compound, symmetry, case, theory, result
PbSnSe2, R-3m, "(11-20) surface, 8.7 Å film", HSE03, calculated band gap 1.24 eV
tetragonal MoO₂, -, -, PBEsol, density of states within about 0.2 eV of the Fermi level 0.530 states/eV per atom; spin polarisation near the Fermi level 31.57 %; largest spin moment on one atom 1.659 μB
filled skutterudite Fe₄LaP₁₂, -, "V_Fe⁰ center, 34-atom cell, from the pure elements", PET-OMat-S (machine-learned potential), formation energy 4.36 eV
(1 1 0)-oriented cubic CuPd₂Li surface, Fm3̄m, 8.5 Å film, r2SCAN, work function 4.45 eV